* CdAl2HfO6 (space group P-3m1), Zn substituting for Cd, 1 in 4: GGA-PBE substitution energy E$_{sub}$ -0.35 eV
* Na$_2$HPO$_4$ (disodium phosphate) (space group P2$_1$), $\mathrm{F_{O}}$ (site 4 of 4), 1 out of 16: GGA-PBEsol substitution energy E$_{sub}$ 2.61 eV
* ordered Ge$_{1.5}$Si$_{1.5}$N$_4$ (space group P$\bar{6}$), $\mathrm{O_{N}}$ (next to 2 Ge and 1 Si), 1 out of 16: MACE-MPA-0 (machine-learned potential) substitution energy E$_{sub}$ -1.70 eV
* BaPtSi$_3$ (space group I4mm), $\mathrm{Ir_{Pt}}$, 1 out of 5: rev-vdW-DF2 (remark: doubtful: it includes the strain energy of another functional's geometry) substitution energy E$_{sub}$ 0.49 eV
* In$_2$BAs$_3$ (space group P3m1), $\mathrm{Sn_{B}}$, ε$_{biaxial}$ = +3%, strain plane (0001) in the ordered-cell basis, doping level 1/4: SevenNet-0 (machine-learned potential) (remark: doubtful: the cells may differ in a second way, such as a distortion that only some of them made, so their differences needn't come from the stated change) substitution energy E$_{sub}$ -2.97 eV
* YAlO$_3$ (yttrium orthoaluminate) (space group Imma), $\mathrm{Zr_{Y}}$, 1 out of 8: r²SCAN (remark: doubtful: it includes the strain energy of another functional's geometry) substitution energy E$_{sub}$ 2.99 eV
* CdHgSTe (space group P2), Bi substituting for Te (next to 2 Cd and 2 Hg), 1 in 6: GGA-PBE substitution energy E$_{sub}$ 1.09 eV
* Ni$_{12}$Al$_2$BiSb (space group Fmm2), $\mathrm{Zn_{Al}}$, 1 out of 4: rev-vdW-DF2 (remark: doubtful: it includes the strain energy of another functional's geometry) substitution energy E$_{sub}$ 1.12 eV
* C15 Laves phase BaPd$_2$ (space group Fd$\bar{3}$m), $\mathrm{Au_{Pd}}$, 1 out of 16: MACE-MPA-0 (machine-learned potential) substitution energy E$_{sub}$ -0.23 eV
* TiSi (titanium monosilicide) (space group Cmmm), $\mathrm{Ta_{Ti}}$, 1 out of 16: PET-MAD-S 1.6 (machine-learned potential) substitution energy E$_{sub}$ 0.70 eV
* TaNbW$_2$C$_4$ (space group P3m1), $\mathrm{Sb_{Nb}}$, 1 out of 4: GGA-PBEsol substitution energy E$_{sub}$ 6.58 eV
* HfZr2TiSi4 (space group Pm), Sc substituting for Zr (site 1 of 2), 1 in 8: r²SCAN substitution energy E$_{sub}$ 0.28 eV